{"compound": "ordered Ta₀.₅Nb₀.₅N", "space_group": "Ama2, No. 40", "system": "(100) plane strained biaxially by -0.8%", "method": "MACE-MPA-0 (machine-learned potential)", "elastic strain energy [meV atom⁻¹]": 3.505, "mean in-plane stress (negative in compression) [GPa]": -6.502}
{"compound": "Ge7Si5", "space_group": "P3m1", "system": "+3% biaxial strain in the (10-10) plane, other dimensions held", "method": "Tersoff (force field)", "elastic strain energy [meV atom⁻¹]": 23.43, "mean in-plane stress (negative in compression) [GPa]": 5.451}
{"compound": "příbramite (CuSbSe₂)", "space_group": "Pnma, No. 62", "system": "(010) plane strained biaxially by +2.4%", "method": "PET-MAD-S 1.6 (machine-learned potential)", "elastic strain energy [meV atom⁻¹]": 5.391, "mean in-plane stress (negative in compression) [GPa]": 1.436}
{"compound": "TiTa5Ru6", "space_group": "P2/m", "system": "-3% biaxial strain in the (010) plane", "method": "MACE-MPA-0 (machine-learned potential)", "elastic strain energy [meV atom⁻¹]": 31.90, "mean in-plane stress (negative in compression) [GPa]": -11.04}
{"compound": "Tl2Ba2CuO6", "space_group": "I4/mmm", "system": "+3% biaxial strain in the (100) plane, other dimensions held", "method": "DFT-LDA", "elastic strain energy [meV atom⁻¹]": 17.71, "mean in-plane stress (negative in compression) [GPa]": 5.763}
{"compound": "FeKTe₂", "space_group": "C2/c, No. 15", "system": "(010) plane strained biaxially by +1.5%", "method": "DFT (PBEsol)", "remark": "doubtful: it includes the strain energy of another functional's geometry", "elastic strain energy [meV atom⁻¹]": 7.297}
{"compound": "rock-salt AgCl", "space_group": "Fm-3m", "system": "+1.5% shear strain between [001] and [110]", "method": "GFN1-xTB (tight binding)", "elastic strain energy [meV atom⁻¹]": 0.033, "shear component of the stress tensor [GPa]": 0.043}
{"compound": "Ag₂Co₃Cu", "space_group": "P3m1, No. 156", "system": "(0001) plane strained biaxially by +0.8%", "method": "EAM (force field)", "elastic strain energy [meV atom⁻¹]": 1.267, "mean in-plane stress (negative in compression) [GPa]": 1.854}
{"compound": "Ga4AlAsPSb3", "space_group": "Cm", "system": "+1.5% uniaxial strain along [001]", "method": "PET-MAD-S 1.6+D3(BJ) (machine-learned potential)", "elastic strain energy [meV atom⁻¹]": 1.898, "uniaxial stress (tension positive) [GPa]": 1.619}
{"compound": "InGaO3", "space_group": "Cm", "system": "+1% uniaxial strain along [001]", "method": "DFT (PBEsol)", "elastic strain energy [meV atom⁻¹]": 0.476, "uniaxial stress (tension positive) [GPa]": 1.331}
{"compound": "GeC", "space_group": "P3m1", "system": "-1.5% biaxial strain in the (0001) plane", "method": "DFT (PBEsol)", "elastic strain energy [meV atom⁻¹]": 8.493, "mean in-plane stress (negative in compression) [GPa]": -7.844}
{"compound": "VNbS4", "system": "sheet, +1% uniaxial strain along a shortest lattice vector", "method": "DFT-LDA", "remark": "doubtful", "elastic strain energy [meV atom⁻¹]": 0.982, "uniaxial stress (tension positive) [N/m]": 0.965}